Simulation summary

Task: estimate the r2SCAN meta-GGA result for LaHTe (space group P-6m2, No. 187).
Answer: rigidity modulus 44 GPa and elastic modulus 108 GPa